Task: estimate the PBE+D3 result for ordered Mg0.5Zn0.5Se (space group #160).
Answer: computed minimum vertical band gap 1.547 eV

Task: estimate the HSE06@PBE result for CuPt-ordered In0.5Ga0.5P(11-20) surface (space group #160) (4.1 Å film).
Answer: computed minimum vertical band gap 2.747 eV
As measured, bulk In0.5Ga0.5P (CuPt-ordered, R3m) has a band gap of 1.85 eV (298 K, ordered alloy, smallest gap observed).

Q: What does PBE+D3(BJ) give for an ultrathin sheet of B4N3P (space group #166) (5 layers)?
A: The computed minimum vertical band gap is 2.783 eV.

Task: estimate the HSE06@PBE result for the (100) surface of GeSi3 (space group C2/m) (6.3 Å film, hydrogen-capped).
Answer: computed minimum vertical band gap 2.084 eV

Task: estimate the HSE06@PBE result for the (010) surface of BeZnSTe (space group Cm) (7.7 Å film).
Answer: computed minimum vertical band gap 3.322 eV

Q: What does HSE06 give for a film with its surfaces parallel to the (110) planes of Cs2WCl6 (about 7 Å thick, with Br for the outermost Cl)?
A: The computed minimum vertical band gap is 0.466 eV.

Q: What does HSE06 give for an ultrathin sheet of ordered InSe0.5S0.5 (space group #160) (2 layers)?
A: The computed minimum vertical band gap is 2.061 eV.

Task: estimate the HSE06@PBE result for NaBiF4 (space group #166).
Answer: computed minimum vertical band gap 6.008 eV

Task: estimate the GLLB-SC result for an ultrathin sheet of ordered Sn0.5Ge0.5Se (space group #11) (2 layers).
Answer: computed minimum vertical band gap 1.470 eV

Q: What does TPSS give for K2PtC2(11-20) surface (space group #164) (5.1 Å film)?
A: The computed minimum vertical band gap is 1.051 eV.

Task: estimate the PBE0@PBE result for the (11-20) surface of YAlN2 (space group P3m1) (6.9 Å film).
Answer: computed minimum vertical band gap 3.584 eV

Q: What does HSE06 give for ordered SnS0.5Se0.5(100) surface (space group #31) (6.2 Å film)?
A: The computed minimum vertical band gap is 1.343 eV.